gaseous IrOI⁻ (doublet, anion of: iodooxoiridium) was studied in ωB97X-D3(BJ) (remark: a ground state's spin is unsure), where its zero-point energy correction equals 0.078 eV. Within ωB97X-D3(BJ), gaseous AlH(OtBu) (name: (tert-butoxo)hydridoaluminium) is found to have a zero-point energy correction of 3.599 eV. gaseous Rh(MeCp)(C4H6)⁻ (doublet, rearranged, anion of: (butadiene)(methylcyclopentadienyl)rhodium) was studied in ωB97X-D3(BJ) (remark: the ion is at best metastable), where its zero-point energy correction equals 5.343 eV. Within ωB97X-D3(BJ), gaseous MoO2(OMe)2 (name: dimethoxodioxomolybdenum) is found to have a zero-point energy correction of 2.472 eV. Within ωB97X-D3(BJ), gaseous PtS⁻ (doublet, anion of: platinum monosulfide) is found to have a zero-point energy correction of 0.030 eV and a vibrational frequency (harmonic) of 484 cm^-1. Within ωB97X-D3(BJ), gaseous CoCl2(NHMe2)⁻ (triplet, in loosely held pieces, anion of: dichloro(dimethylamine)cobalt) is found to have a zero-point energy correction of 2.606 eV. Within ωB97X-D3(BJ), gaseous ZrCpF2⁺ (singlet, cation of: (cyclopentadienyl)difluorozirconium) is found to have a zero-point energy correction of 2.429 eV. Within ωB97X-D3(BJ), gaseous CHI2⁻ (singlet, anion of: diiodomethyl radical) is found to have a zero-point energy correction of 0.373 eV.